Computed values

When the reaction Hf* + 4 F* + C2H6(g) → Hf vacancy + HfF3(C2H5)(g) + HF(g) at a top Hf atom (originally bonded to 6 F) on HfF4(100) slab (surface unit cell of 1.52 nm²) is calculated with ωB97M-V//r2SCAN+rVV10 (remark: r2SCAN+rVV10 missed its lab check on which materials etch), the energy of the overall reaction per atom removed is 5.98 eV.
When the gas-phase dissociation WF5(OSiMe3) → WF5 + OSiMe3 is calculated with ωB97M-V//ωB97X-D3(BJ) (remark: not checked against measurements), the BDE at 0 K is 4.55 eV.